When gaseous Sn(SiH3)3 (name: tris(silyl)tin) is calculated with binary-encounter-Bethe (BEB) theory on Hartree-Fock orbitals with an ωB97M-V threshold (remark: not checked against measurements), the k_ion (Maxwellian electrons, kBT = 2 eV) is 1.1e-15 m³/s, the k_ion (Maxwellian electrons, kBT = 3 eV) is 6.6e-15 m³/s, the k_ion (Maxwellian electrons, kBT = 5 eV) is 3.5e-14 m³/s and the k_ion (Maxwellian electrons, kBT = 10 eV) is 1.5e-13 m³/s.
We ran binary-encounter-Bethe (BEB) theory on Hartree-Fock orbitals with an ωB97M-V threshold on gaseous Br2 (name: bromine) (remark: not checked against measurements) and found that its k_ion (Maxwellian electrons, kBT = 2 eV) is 2.5e-16 m³/s, its k_ion (Maxwellian electrons, kBT = 3 eV) is 2.1e-15 m³/s, its k_ion (Maxwellian electrons, kBT = 5 eV) is 1.3e-14 m³/s and its k_ion (Maxwellian electrons, kBT = 10 eV) is 6.4e-14 m³/s.
When gaseous WF2(OH) (name: difluoro(hydroxo)tungsten) is calculated with binary-encounter-Bethe (BEB) theory on Hartree-Fock orbitals with an ωB97M-V threshold (remark: not checked against measurements; Hartree-Fock's electronic state may differ from DFT's; a ground state's spin is unsure), the k_ion (Maxwellian electrons, kBT = 2 eV) is 2.5e-16 m³/s, the k_ion (Maxwellian electrons, kBT = 3 eV) is 1.6e-15 m³/s, the k_ion (Maxwellian electrons, kBT = 5 eV) is 9.4e-15 m³/s and the k_ion (Maxwellian electrons, kBT = 10 eV) is 4.9e-14 m³/s.
When gaseous LuH3 (name: lutetium trihydride) is calculated with binary-encounter-Bethe (BEB) theory on Hartree-Fock orbitals with an ωB97M-V threshold (remark: not checked against measurements; Hartree-Fock's electronic state may differ from DFT's), the k_ion (Maxwellian electrons, kBT = 2 eV) is 3.7e-16 m³/s, the k_ion (Maxwellian electrons, kBT = 3 eV) is 2.6e-15 m³/s, the k_ion (Maxwellian electrons, kBT = 5 eV) is 1.4e-14 m³/s and the k_ion (Maxwellian electrons, kBT = 10 eV) is 5.7e-14 m³/s.